First-principles data

* β-Si3N4(0001) with respective NH2 and NH surface densities of 6.0 and 6.0 nm⁻², reaction N-GaEt2* + NH3 + NH3 → N-GaEt(NH2)* + C2H6 + NH3 (co-reactant's ligand exchange; following N-H* + GaEt3 → N-GaEt2* + C2H6; the grafted Ga is bonded to one N and one NH2 of the surface), 1.50 nm² cell: HSE06-D3(BJ)//r2SCAN+rVV10 with a ωB97M-V cluster correction (remark: not checked against measurements) E_ads of both molecules co-adsorbed before reaction, negative when bound -0.77 eV, energy change on going from infinitely separated reactants to surface-bound products, before any desorb -0.74 eV
* amorphous SiO2 with 4.1 OH per nm², etch step (*O)3SiF + HF(g) + MeOH(g) → (*O)2SiF2 + *OH + CH3OH(g) (HF breaking the Si-O back bond, with MeOH as the proton's relay), at the Si that starts bonded to F at 1.58, O at 1.60, O at 1.61 and O at 1.63 Å, whose 1.63 Å bond breaks, 1.45 nm² cell: HSE06-D3(BJ)//r2SCAN+rVV10 with a ωB97M-V cluster correction (remark: not checked against measurements; one patch of a glass that a learned potential made; one site of one small amorphous model; the reference surface relaxed to a lower form; the surface is metastable, as it has a lower form) combined adsorption energy E_ads of both molecules in the pre-reaction complex (negative if favourable) -1.22 eV, E_rxn (non-interacting products minus non-interacting reactants) -1.29 eV, final-state energy relative to the separated reactants (products still adsorbed) -2.00 eV, desorption energy E_des of the volatile product 0.71 eV